Calculated properties

| Crystal | Space group | Case | Functional | Remark | Result |
|---|---|---|---|---|---|
| amorphous Al$_2$O$_3$ with 7.2 OH/nm² | - | reaction O-H* + MoOCl4 → O-MoOCl3* + HCl at a full inhibitor layer of ethanol (bound by EtOH + OH* → C2H5O* + H2O; 5.4 per nm²), less one molecule per cell,, 1.11 nm² surface unit cell, gas-phase pressure of 10 Pa | transition-state theory on rev-vdW-DF2//r²SCAN+rVV10 | not checked against measurements; from a constrained structure, not a true saddle; one patch of a glass that a learned potential made; the slab has a lower form; with estimated vibrations | log k (base 10, k in s⁻¹) for the surface reaction from the adsorbed state at 400 °C -1.9 |
| dried amorphous SiO2, with strained, exposed Si and 1.4 free OH per nm² | - | reaction BCl3 → BCl2* + Cl*, 1.45 nm² cell | ωB97M-V//r²SCAN+rVV10 with a CCSD(T) cluster correction | not checked against measurements; one patch of a glass that a learned potential made; the slab has a lower form | ΔE, separated reactants → adsorbed products -1.96 eV |
| gas-phase reaction NbCl4 → NbCl3 + Cl | - | - | CCSD(T)//PBE0-D3(BJ) | not checked against measurements | molar reaction enthalpy at 298 K 392.9 kJ mol⁻¹ |
| perovskite SrHfO$_3$ with 1 substitutional Sr_Hf and 1 V_O in 8 formula units | - | lowest-energy configuration found, zero stress, space group P1 | HSE06 on r²SCAN+rVV10 geometries | not checked against measurements | calculated electronic band gap 4.0 eV |
| gaseous Ti(NEt2)2 | - | name: bis(diethylamido)titanium | ωB97M-V without VV10//ωB97X-D3(BJ) | not checked against measurements | α$_{iso}$ (static, electronic) 26.2 Å^3 |
| the gas-phase reaction VF3 → VF2 + F | - | - | a collision-limit estimate on ωB97M(2)//PBE0-D3(BJ) | not checked against measurements | upper-limit estimate of log10(k$_∞$ / s⁻¹) at T = 200 °C -39.2; upper-limit estimate of log10(k$_∞$ / s⁻¹) at T = 300 °C -29.6; upper-limit estimate of log10(k$_∞$ / s⁻¹) at T = 400 °C -22.8 |
| MoO(OH)Br$_2$* + H* → MoOBr$_2$* + H$_2$O* on the Si-terminated (10$\bar{1}$1) surface of hexagonal MoSi$_2$ | - | - | harmonic transition-state theory on optB88-vdW//rev-vdW-DF2 | the same calculation in rev-vdW-DF2 missed its lab check on barriers; only an estimate, as no saddle converged | log10(k$_f$/s⁻¹) at 200 °C, per site at unit coverages 0.0; log10(k$_f$/s⁻¹) at 300 °C, per site at unit coverages 2.2; log10(k$_f$/s⁻¹) at 400 °C, per site at unit coverages 3.8; log10 of the backward rate constant in site⁻¹ s⁻¹ at 300 °C and unit coverages 5.6 |
| HF adsorbed on the Mo(111) surface | - | - | detailed balance with unit sticking on r²SCAN+rVV10//rev-vdW-DF2 | the same calculation in rev-vdW-DF2 missed its lab check on binding energies | log10(k$_d$/s⁻¹) for desorption at 200 °C 7.8; log10(k$_d$/s⁻¹) for desorption at 300 °C 8.9; log10(k$_d$/s⁻¹) for desorption at 400 °C 9.7 |
| hydroxylated monoclinic ZrO2(-111), with 4.5 bridging OH per nm² | - | bis(ethylcyclopentadienyl)ruthenium adsorbed on a full inhibitor layer of 3-hexyne (bound by hexyne + H* → C6H11*; 3.0 per nm²), less one molecule per cell,, 1.33 nm² cell, gas at 10 Pa | transition-state theory on HSE06-D3(BJ)//r²SCAN+rVV10 | not checked against measurements; the reference layer relaxed to a lower form; with estimated vibrations | log10 of the fractional coverage of physisorbed or chemisorbed intact molecules in equilibrium with the gas at 250 °C, not counting reactions -7.4 |
| amorphous HfO$_2$ with 6.7 OH/nm² | - | reaction [C6H5N]H* + Hf(OtBu)4 → [C6H5N]Hf(OtBu)3* + tBuOH (Hf(OtBu)4 = tetrakis(tert-butoxo)hafnium) at a full inhibitor layer of aniline (bound by aniline + OH* → C6H6N* + H2O; 4.2 per nm²), surface cell area 1.19 nm² | optB88-vdW//r²SCAN+rVV10 | not checked against measurements; one patch of a glass that a learned potential made | overall energy change of reaction from isolated reactants to isolated products 2.09 eV |
| wet-etch step in which HCl in water breaks the Si-O bond of the SiO$_2$ cluster model SiF$_3$-OSiH$_3$ | - | associative reaction path, 1 M etchant as a preformed complex, 3 added explicit waters | PBE0-D3(BJ)/SMD//B3LYP-D4 | this method missed its lab check | Gibbs free energy of the reactant complex relative to the separated reactants at 25 °C 24.5 kJ mol⁻¹; relative Gibbs energy of TS1 (Si-O formation, 25 °C, separated reactants taken as zero) 44.8 kJ mol⁻¹; Gibbs free energy of the first intermediate (adduct) relative to the separated reactants at 25 °C 36.2 kJ mol⁻¹; Gibbs free energy change from the isolated reactants to the second transition state (hydrogen transfer) at 25 °C 63.1 kJ mol⁻¹; relative free energy at 25 °C of the adduct formed as the second intermediate, with the sum of the isolated reactants set to zero 41.0 kJ mol⁻¹; free energy of TS3 with respect to the isolated reactants at 25 °C for Si–Cl bond formation with 2 hydrogen transfers 76.9 kJ mol⁻¹ |
| Ti substituting for Rh at the Σ3 (112)[1-10] symmetric tilt grain boundary in CsCl-type RhAl | - | substituting on the most compressed Rh site, one solute atom per 0.87 nm² | r²SCAN | not checked against measurements | E$_{seg}$ vs. substitutional solute in bulk RhAl (E$_{seg}$ < 0: segregation favored) -0.06 eV |
| amorphous Si$_3$N$_4$ with 4.3 NH$_2$ and 4.3 NH per nm², with adsorbed BCl$_3$ | - | 0.86 intact molecules per nm² | r²SCAN+rVV10 | one small patch, and a learned potential made the glass; the surface is metastable, as it has a lower form | total Bader charge summed over the adsorbate atoms, net of nuclear charge -0.08 e; ΔE$_{vac}$ on adsorption 1.48 eV |
| iridium silicide (IrSi) | Pnma | vacancy on the Si sublattice | RPBE + transition-state theory with r²SCAN vibrations | the same calculation in r2SCAN missed its lab check on diffusion in compounds; the perfect crystal would probably distort at 0 K; a lower path may exist; the crystal distorts easily, so it may depend on the cell; an unusually small prefactor, for which the harmonic approximation is untested | log10 of the defect diffusion coefficient along the c axis in cm²/s at 300 °C -15.7 |
| amorphous GaZnO_x (Ga/Zn = 5/1) | - | O atom (bonded to 2 Ga and 1 Zn; 3.37 Å from the defect) at interstitial H (charge -1; as a hydroxyl; nearest metals Ga at 2.6 Å, Zn at 2.7 Å, Ga at 3.1 Å, Ga at 3.2 Å and Ga at 3.3 Å) | LAK on r²SCAN geometries | such values missed their lab check; a learned potential made the glass; metals trap two of the electrons, and in HSE06 such forms are almost never as stable as charge +1; includes a lasting rearrangement of the glass | ¹⁷O quadrupole coupling C_Q (eQV_zz/h) 4.93 MHz |
| intermetallic Al$_3$Ta | I4/mmm | randomly placed Al vacancies, DO22 structure, 6.2 defects/100 lattice sites = 8% of Al positions | PBEsol | - | closest Ta···Ta contact 3.61 Å; shortest Ta–Al distance 2.58 Å; closest Al···Al contact 2.62 Å |
| Sb adatom on a free-standing 1H-MoSe$_2$ monolayer with a V_Se2 column vacancy (top and bottom Se of the same column missing) | - | - | rev-vdW-DF2 on r²SCAN+rVV10 geometries | not checked against measurements; leaving the opening costs more | permeation barrier across the sheet, referenced to the landing site 2.17 eV |
| amorphous InGaO_x (In/Ga = 1/2) | - | Ga atom (bonded to 5 O at 1.91 to 2.11 Å), non-defective cell, melt-quench realization 1 | HSE06 on r²SCAN geometries | such values missed their lab check; a learned potential made the glass | nuclear quadrupole coupling constant C_Q of ⁷¹Ga 13.8 MHz |
| rock-salt TiN | Fm$\bar{3}$m | vacancy on the Ti sublattice | PBEsol | not checked against measurements | isotropic elastic dipole (positive for lattice expansion) -5.8 eV |
| the gas-phase dissociative ionization e⁻ + SnF4(PH3) → SnF3(PH3) + F⁺ + 2 e⁻ | - | - | ωB97M-V//ωB97X-D3(BJ) | not checked against measurements | thermochemical onset at 0 K 22.10 eV |
| one Na atom on unsupported 1H-MoS$_2$ monolayer with three S columns removed around a single ring | - | at the saddle point for penetration through the sheet | r²SCAN+rVV10 | - | atom-to-midplane distance of the sheet 0.00 Å; q$_{Bader}$(Na) 0.75 e; m$_{Hirshfeld}$(Na) 0.00 Bohr magnetons; total spin magnetic moment 1 Bohr magnetons; shortest Na–Mo distance d$_{min}$ 2.38 Å; E$_{def}$ of the sheet 1.96 eV |
| free pair of neutral neon and cesium atoms | - | ΔE = E$_{pair}$ − ΣE_atom, lowest electronic state identified | scalar-relativistic ωB97M-V | not checked against measurements; the basis may hold a barely bound electron too tightly | interaction potential at an internuclear distance of 0.35 Å 2779.2 eV |
| m-phase Hf$_{0.5}$Zr$_{0.5}$O$_2$ (P21/c), uncompensated V_O site fraction 1.56% | - | coherent with the (111) plane of the polar phase at -2% biaxial strain, in its own most stable orientation, one SQS supercell (Hf$_{16}$Zr$_{16}$O$_{63}$) | LDA | not checked against measurements; the monoclinic phase is strongly distorted | orientationally averaged static dielectric constant, clamped cell 21.2; clamped out-of-plane static permittivity, long axis ≈55° and twofold axis ≈55° from the film normal, normal within its acute angle 20.3; one third of the trace of the optical dielectric tensor 5.34; smallest principal static relative permittivity, strain-clamped 16.3; middle eigenvalue of the static dielectric tensor at fixed strain 20.4; maximum principal value of the clamped static dielectric tensor (constant strain) 26.8 |
| amorphous InGaZnO$_4$ quenched at 270 K/ps | - | O atom (bonded to 2 In and 1 Zn at 1.91 to 2.16 Å), non-defective cell, melt-quench realization 5 | r²SCAN with semicore states | such values missed their lab check; a learned potential made the glass | ¹⁷O quadrupole coupling C_Q (eQV_zz/h) 2.20 MHz |
| adsorbed AlH$_3$ on Al-terminated Al$_3$Ti(110) | - | - | RPBE//rev-vdW-DF2 | the same calculation in rev-vdW-DF2 missed its lab check | surface binding energy of the adsorbate, E$_b$ (negative if bound) -1.57 eV; reaction energy for formation from Al(s) and H$_2$(g) -0.27 eV |
| diamond cubic Si | Fd$\bar{3}$m | substitutional N impurity complexed with a substitutional N impurity, charge 0, atom: Si with 1 N at 1.83 Å and 3 Si at 2.36 to 2.42 Å, 1.8 Å from the defect | PBEsol ΔSCF on r²SCAN geometries | such values missed their lab check; one k-point can split like atoms by about 0.3 eV; the frozen core may make Si's shifts 10 to 20% too large; r2SCAN's shift here is over 25% off that measured for like bonds | Si 2p core-level shift relative to the perfect crystal 0.82 eV |
| the aqueous cleavage of the Si-Si bond of Si(OH)3-SiH3 (a cluster model of silicon) by HF2⁻ with NH4⁺ | - | 3 further explicit waters, etchant at 1 mol/L, its parts already together, an alternative to the lowest path found, associative path | ωB97M-V/SMD//B3LYP-D4 | this method missed its lab check | overall free-energy barrier ΔG‡ (25 °C, largest climb from the reactants or any earlier minimum) 93.3 kJ mol⁻¹ |
| B2 LuCd | - | r2SCAN lattice parameters and atomic positions | HSE06 | - | G/A (ballistic) across (001) 0.541 ×10¹⁵ S/m²; G/A (ballistic) across (110) 0.628 ×10¹⁵ S/m²; G/A (ballistic) across (111) 0.659 ×10¹⁵ S/m² |
| hexagonal NbSi$_2$ | - | r2SCAN lattice parameters and atomic positions | r²SCAN | - | G/A (ballistic) across (0001) 0.349 ×10¹⁵ S/m²; G/A (ballistic) across (10$\bar{1}$0) 0.353 ×10¹⁵ S/m²; G/A (ballistic) across (11$\bar{2}$0) 0.365 ×10¹⁵ S/m²; G/A (ballistic) across (10$\bar{1}$1) 0.380 ×10¹⁵ S/m² |
| gaseous ZnMe2(thf) | - | name: dimethyl(tetrahydrofuran)zinc | ωB97M-V without VV10//ωB97X-D3(BJ) | - | μ$_{tot}$ 3.29 D |
| a-Ga$_2$O$_3$ | - | O atom (bonded to 3 Ga; 2.62 Å from the defect) at an O vacancy holding two H (charge 0; as two H on metals; the missing O was bonded to 3 Ga; nearest metals Ga at 1.8 Å, Ga at 1.8 Å, Ga at 2.5 Å, Ga at 3.1 Å and Ga at 3.5 Å) | r²SCAN | such values missed their lab check; a learned potential made the glass | ¹⁷O quadrupole coupling C_Q (eQV_zz/h) 5.58 MHz; EFG asymmetry parameter η 0.60 |
| clean W(110) | - | reaction Hf(NMe2)4 → C8H23HfN4* + H* (by C-H scission; Hf(NMe2)4 = tetrakis(dimethylamido)hafnium) at a full inhibitor layer of ethanethiol (bound by EtSH → C2H5S* + ½ H2; 6.1 per nm²), 1.48 nm² surface unit cell, gas-phase pressure of 10 Pa | transition-state theory on optB88-vdW//r²SCAN+rVV10 | not checked against measurements; other bonds change too; the inhibitors move aside, over an unknown barrier; with estimated vibrations | log10 of the back-reaction rate constant in s⁻¹ at 250 °C 9.3 |